First-principles data

formula	symmetry	system	theory	remark	result
NBT	Imm2	-	PBEsol	doubtful: two programs disagree under PBEsol	lowest optical-branch frequency at the BZ center (negative for an imaginary mode) -76.75 cm^-1
Mg4O3S	I-42m	at 12 GPa	PBEsol	-	lowest optical-branch frequency at the BZ center (negative for an imaginary mode) 220.7 cm^-1; orientationally averaged electronic relative permittivity εr,∞ 3.822; isotropically averaged refractive index n(λ → ∞) 1.955; refractive index difference ne − no 0.063